Simulation summary

ωB97M-V//r2SCAN+rVV10 predicts that the etch step (*O)2SiF(OH) + HF(g) → (*O)SiF2(OH) + *OH (HF breaking the Si-O back bond) on α-quartz SiO2(0001) with a geminal silanol density of 9.7 × 10^14 OH/cm² (cell area 1.44 nm²) (remark: r2SCAN+rVV10 missed its lab check on barriers) has an activation barrier (from the adsorbed state) of 1.68 eV, a transition-state energy (relative to the separated reactants) of 1.21 eV and a reverse barrier of 1.27 eV.